{"formula": "K2Y2ZrSe6", "sg": "C2/m", "xc": "r²SCAN+rVV10", "energy above hull [meV/atom]": 12, "cohesive energy [eV/atom]": 4.89, "density [g/cm³]": 4.17}
{"formula": "Ru2Ta2Zr", "sg": "Cmcm, orthorhombic", "xc": "r2SCAN", "permittivity at 633 nm (ε1)": 9.5, "permittivity at 633 nm (ε2)": 27}
{"formula": "Al2Mg3N4", "sg": "C2/c, monoclinic", "xc": "r2SCAN", "electron mass (along b) [m_e]": 0.29, "electron mass (at 14° from the normal to the ab plane) [m_e]": 0.30, "electron mass (at 14° from a) [m_e]": 0.31}
{"formula": "V2EuO2F8", "sg": "P-1, triclinic", "xc": "HSE06", "computed band gap [eV]": 0.17}
{"formula": "NaBa2AmO6", "sg": "Fm-3m", "xc": "r2SCAN", "mean electron mass [m_e]": 21.00}
{"formula": "ScNaRb2Sb2", "sg": "Ibam, orthorhombic", "xc": "r²SCAN+rVV10", "elastic constant (C44) [GPa]": 6.7, "elastic constant (C55) [GPa]": 16.4, "elastic constant (C66) [GPa]": 7.0}
{"formula": "PtRbCsTe2", "sg": "Imm2, orthorhombic", "xc": "r²SCAN+rVV10", "volume [Å³/atom]": 36.1}
{"formula": "CrSnS2O8", "sg": "C2/m, monoclinic", "xc": "r²SCAN+U", "sizes of spin moments (with spin-orbit coupling, Cr) [μB]": 3.23}
{"formula": "Rh4Sr3Ge4", "sg": "Immm, orthorhombic", "xc": "r2SCAN", "nearest neighbours (Rh–Ge) [Å]": 2.43, "nearest neighbours (Sr–Rh) [Å]": 3.23, "nearest neighbours (Sr–Ge) [Å]": 3.26}
{"formula": "Ba3Si2P4", "sg": "C2/c, monoclinic", "xc": "r²SCAN+rVV10", "distance to the next valence band [eV]": 0.23}
{"formula": "RhNi3Sc2", "sg": "R-3m, rhombohedral", "xc": "r2SCAN", "electrons per atom (filled shells, Sc 3d)": 1.9, "band centre from the Fermi level (filled shells, Sc 3d) [eV]": -2.35, "electrons per atom (filled shells, Ni 3d)": 8.8, "band centre from the Fermi level (filled shells, Ni 3d) [eV]": -1.98, "electrons per atom (filled shells, Rh 4d)": 8.4, "band centre from the Fermi level (filled shells, Rh 4d) [eV]": -3.00}
{"formula": "CoYRbCl6", "sg": "C2, monoclinic", "xc": "r²SCAN+U+rVV10", "volume [Å³/atom]": 30.0}
{"formula": "NiLi2Cl5", "sg": "Cmcm, orthorhombic", "xc": "r²SCAN+U+rVV10 shifted to the HSE06 gap", "refractive index at long wavelengths": 2.42, "electronic permittivity": 5.84, "refractive index at 589 nm": 1.84, "birefringence at long wavelengths": 0.877, "birefringence at 589 nm": 0.160, "onset of direct absorption at 1 per μm [eV]": 1.25}
{"formula": "MnCa2H6", "sg": "Fm-3m, cubic", "xc": "r2SCAN", "electron density of states mass [m_e]": 1.8, "effective density of conduction states at 300 K [per cm³]": 6.3e+19, "distance to the next conduction band of its spin [eV]": 1.28, "hole mass [m_e]": 18, "hole density of states mass [m_e]": 24, "effective density of valence states at 300 K [per cm³]": 2.9e+21}
{"formula": "BiSn", "sg": "C2/m, monoclinic", "xc": "r²SCAN+rVV10", "energy of formation [eV/atom]": 0.09}
{"formula": "Sr4Li2Si4ON8", "sg": "P4/mnc, tetragonal", "xc": "r2SCAN", "quadrupole coupling size (Sr) [MHz]": 38.7, "highest NQR line (Sr) [MHz]": 6.16, "field gradient Vzz (Si) [×10²¹ V/m²]": 1.37, "field gradient's asymmetry (Si)": 0.62, "field gradient Vzz (O) [×10²¹ V/m²]": -1.76, "field gradient's asymmetry (O)": 0.00}
{"formula": "Rh4CoTi5", "sg": "P4/mmm, tetragonal", "xc": "r2SCAN", "net moment [μB/atom]": 0.20}
{"formula": "K2PuHfTe4", "sg": "P2/m", "xc": "r²SCAN+rVV10", "electrons per atom (filled shells, Te 5s)": 1.7, "band centre from the Fermi level (filled shells, Te 5s) [eV]": -11.63, "electrons per atom (filled shells, Te 5p)": 4.7, "band centre from the Fermi level (filled shells, Te 5p) [eV]": -3.23}
{"formula": "Ca7Ge3N2", "sg": "Cmmm, orthorhombic", "xc": "r2SCAN", "remark": "metallic, and in good metals electrons carry most of the heat", "bulk over shear modulus": 1.37, "longitudinal sound speed [km/s]": 5.66, "transverse sound speed [km/s]": 3.44, "mean sound speed [km/s]": 3.80, "Debye temperature [K]": 403, "minimum lattice thermal conductivity [W/(m K)]": 0.88}
{"formula": "IrCaSi2", "sg": "Cmcm, orthorhombic", "xc": "r2SCAN", "states at the Fermi level [per eV per atom]": 0.39}
{"formula": "Ru2NbSc", "sg": "Pmma, orthorhombic", "xc": "r2SCAN", "quadrupole coupling size (Nb) [MHz]": 17.2, "highest NQR line (Nb) [MHz]": 2.87}
{"formula": "Al2La", "sg": "Imma, orthorhombic", "xc": "r2SCAN", "site moments (La) [μB]": 0.21}
{"formula": "SbNS", "sg": "P21/c, monoclinic", "xc": "r²SCAN+rVV10 shifted to the HSE06 gap", "refractive index at long wavelengths": 2.33, "electronic permittivity": 5.41, "refractive index at 589 nm": 2.59, "birefringence at long wavelengths": 0.360, "birefringence at 589 nm": 0.595, "onset of direct absorption at 1 per μm [eV]": 2.35}
{"formula": "Rh4Sc3Y", "sg": "R-3m, rhombohedral", "xc": "r2SCAN", "energy of formation [eV/atom]": -1.00}